Computed values

Within PBEsol, the (10-10) surface of Sc3Pt2Sn3 [P-62m] (12.8 Å film) is found to have a surface energy of 1.50 J/m².
The (110) surface of Au2Ag7Ga2 [C2/m] (9.3 Å film) was studied in OFR2 (remark: doubtful: it includes the strain energy of another functional's geometry), where its surface energy equals 0.92 J/m².
A neutral Ti-on-Zn antisite in TiNbZn4 [F-43m] (24-atom cell) was studied in GAM, where its N(E) within ~0.4 eV of E_F equals 0.976 states/eV per atom.
Within vdW-DF3-opt1, the (110) surface of Sc6N5 [C2/m] (13.6 Å film) is found to have a N(E) within ~0.2 eV of E_F of 0.449 states/eV per atom.
Hf2Co2Au [P4/mbm, no. 127] was studied in PBEsol+SOC, where its computed electronic band gap equals 0.00 eV.
BaRhF6 [R-3m] was studied in PBEsol, where its N(E) within ~0.4 eV of E_F equals 0.635 states/eV per atom, its spin polarization around the Fermi energy equals -57.88 % and its max. atomic spin moment m_s equals 0.578 μB.
Within r2SCAN+rVV10, titanium substituting for indium (site 1 of 2) in YScInN3 [C2, no. 5] (1 in 6) is found to have a substitution energy E_sub of -3.04 eV.
Within r2SCAN+SOC, the (100) surface of IrAu2Zn5 [I4/mmm] (8.0 Å film) is found to have a N(E) within ~0.2 eV of E_F of 0.273 states/eV per atom.
Al5NAs4 [Cm] was studied in WC (remark: doubtful: it includes the strain energy of another functional's geometry), where its ΔE_f equals -0.50 eV/atom.
BaCa2P2 [P-3m1, no. 164] was studied in LDA, where its computed electronic band gap equals 1.36 eV.
Within r2SCAN+rVV10, Ge8S3Se5 [P1, no. 1] is found to have an a-axis length of 4.508 Å, a b of 7.462 Å and a length of lattice vector c of 11.43 Å.
Selenium substituting for zinc in chalcopyrite zinc tin arsenide [I-42d, no. 122] (1 in 10) was studied in PBEsol (remark: doubtful), where its substitution energy E_sub equals 1.99 eV.
Within PBEsol, SrHg3 [P6_3/mmc, no. 194] is found to have a N(E) within ~0.4 eV of E_F of 0.470 states/eV per atom.
Germanium substituting for silicon in HfWSi [Pnma, no. 62] (1 in 8) was studied in r2SCAN, where its a-axis length equals 6.909 Å, its b equals 3.510 Å, its length of lattice vector c equals 8.171 Å, its mean dopant-site bond length (CN = 9) equals 2.706 Å and its relative change in mean atomic volume equals 0.475 %.
Within r2SCAN, a neutral Cd vacancy (site 2 of 2) in CdO [Pmmn] (24-atom cell) (remark: doubtful) is found to have a maximum change in position of a host atom of 0.987 Å.
The (010) surface of Ba2HfOS3 [Immm] (5.0 Å film) was studied in MACE-MPA-0 (machine-learned potential), where its surface energy equals 0.45 J/m².
Within SevenNet-l3i5 (machine-learned potential), CoCu [R-3m, no. 166] is found to have a ΔE_f of 0.02 eV/atom.
Sc2MnNi3 [P63/mmc] was studied in LDA, where its computed electronic band gap equals 0.00 eV.
Within LDA, the neutral molybdenum vacancy (next to 5 S and 1 Te) in a sheet of Mo4S5Se2Te (36-atom cell) is found to have a computed energy separation between the highest filled and lowest empty states of 0.000 eV.
Within r2SCAN, Rh8ScSn15 [Imm2, no. 44] is found to have an a-axis length of 9.161 Å, a b of 11.37 Å and a length of lattice vector c of 9.045 Å.
Within LAK, MnScBiFeO6 [R3, no. 146] (remark: doubtful: it includes the strain energy of another functional's geometry) is found to have an enthalpy of mixing ΔH_mix from the R-3 end members MnBi2FeO6 and MnSc2FeO6 of 24.44 meV/atom.
ZnGeSbP [I2_12_12_1, no. 24] was studied in PET-OMat-S (machine-learned potential), where its bulk modulus equals 55 GPa.
Within HSE06+D3(BJ), a two-dimensional crystal of MoVTe4 [Cm, no. 8] (1 layer) (remark: doubtful) is found to have a N(E) within ~0.2 eV of E_F of 0.254 states/eV per atom.
Within vdW-DF-cx, scandium substituting for zirconium (15-fold site) in Zr3AlN [Cmcm, no. 63] (1 in 18) (remark: doubtful: it includes the strain energy of another functional's geometry) is found to have a substitution energy E_sub of 0.12 eV.
Within LDA, chromium substituting for vanadium in V2Ir9Zn [P4/mmm, no. 123] (1 in 8) (remark: doubtful: it includes the strain energy of another functional's geometry) is found to have a substitution energy E_sub of 1.10 eV.
Within HISS, a La5NS4(100) slab [R-3m, no. 166] (13.6 Å film) (remark: doubtful: it includes the strain energy of another functional's geometry) is found to have a surface energy of 1.18 J/m².
ScPt2Zn [P4/mmm, no. 123] was studied in vdW-DF, where its ΔE_f equals -1.02 eV/atom.
Oxygen substituting for fluorine in NaInTiF6 [P312, no. 149] (1 in 18) was studied in PBEsol, where its substitution energy E_sub equals 2.31 eV.
Within r2SCAN+D3(BJ)+SOC, LuLi3Ag2 [C2/m, no. 12] (remark: doubtful: it includes the strain energy of another functional's geometry) is found to have an enthalpy of mixing ΔH_mix from the C2/m end members LuAg5 and LuLi5 of -93.57 meV/atom.
an IrBi2(001) slab [C2/m, no. 12] (17.5 Å film) was studied in PBEsol, where its average nearest-neighbour interatomic distance equals 2.742 Å, its height difference between the highest and lowest nuclei in the film equals 15.31 Å and its minimum distance between any two atoms equals 2.681 Å.
A two-dimensional crystal of ZrPt4S5Se5 [Cm, no. 8] (1 layer) was studied in rVV10 (remark: doubtful), where its EA equals 5.04 eV.
Within HSE06, a Mg2CdZnSe4(100) slab [I-42m, no. 121] (8.9 Å film) is found to have a computed electronic band gap of 1.17 eV.